DFT results

## substitutionally Al-doped MgZnO2 (Pmc21, 6.25% of Zn sites, 1.3×10²¹ cm⁻³), ordered alloy, periodic array of neutral dopants, at the undoped r2SCAN lattice, no spin-orbit coupling
r2SCAN meta-GGA results
remark: the same calculation in HSE06 missed its lab check
computed change in the band gap (undoped host with as many electrons in jellium): -0.030 eV
rise of the absorption edge (undoped host with as many electrons in jellium): 1.085 eV
optical effective mass (undoped host with as many electrons in jellium): 0.505 m_e
unscreened plasma energy (undoped host with as many electrons in jellium): 1.90 eV

## GaAlAs2 (space group P-4m2) with 12.5% of the Al atoms replaced by Cd (1.4×10²¹ cm⁻³), ordered alloy, periodic array of neutral dopants, at the undoped r2SCAN lattice, no spin-orbit coupling
r2SCAN meta-GGA results
remark: the same calculation in HSE06 missed its lab check
computed change in the band gap (undoped host with as many holes in jellium): 0.026 eV
rise of the absorption edge (undoped host with as many holes in jellium): 0.409 eV
optical effective mass (undoped host with as many holes in jellium): 0.514 m_e
unscreened plasma energy (undoped host with as many holes in jellium): 1.92 eV

## Si-doped AlAs (F-43m, 6.25% of As sites substituted, 1.4×10²¹ cm⁻³), periodic array of neutral dopants, at the undoped r2SCAN lattice, no spin-orbit coupling
LAK on r²SCAN geometries results
remark: the same calculation in HSE06 missed its lab check
computed change in the band gap (undoped host with as many holes in jellium): 0.042 eV
optical effective mass (undoped host with as many holes in jellium): 0.598 m_e
unscreened plasma energy (undoped host with as many holes in jellium): 1.77 eV

## InGaZnO4 (R3m) with Ge on 4% of the In sites (4.9×10²⁰ cm⁻³), crystal with Ga and Zn in separate layers, periodic array of neutral dopants, at the undoped r2SCAN lattice, no spin-orbit coupling
r2SCAN meta-GGA results
remark: the same calculation in HSE06 missed its lab check
computed change in the band gap (undoped host with as many electrons in jellium): -0.001 eV
rise of the absorption edge (undoped host with as many electrons in jellium): 0.795 eV
optical effective mass (undoped host with as many electrons in jellium): 0.354 m_e
unscreened plasma energy (undoped host with as many electrons in jellium): 1.38 eV

## Zn-doped GaAlAs2 (P-4m2, 6.25% of Ga sites substituted, 6.8×10²⁰ cm⁻³), ordered alloy, periodic array of neutral dopants, at the undoped r2SCAN lattice, no spin-orbit coupling
r2SCAN meta-GGA results
remark: the same calculation in HSE06 missed its lab check
computed change in the band gap (undoped host with as many holes in jellium): 0.013 eV
rise of the absorption edge (undoped host with as many holes in jellium): 0.275 eV
optical effective mass (undoped host with as many holes in jellium): 0.486 m_e
unscreened plasma energy (undoped host with as many holes in jellium): 1.39 eV

## Zn-doped InAlP2 (P-4m2, 6.25% of Al sites substituted, 6.8×10²⁰ cm⁻³), ordered alloy, periodic array of neutral dopants, at the undoped r2SCAN lattice, no spin-orbit coupling
r2SCAN meta-GGA results
remark: the same calculation in HSE06 missed its lab check
computed change in the band gap (undoped host with as many holes in jellium): 0.028 eV
optical effective mass (undoped host with as many holes in jellium): 0.666 m_e
unscreened plasma energy (undoped host with as many holes in jellium): 1.19 eV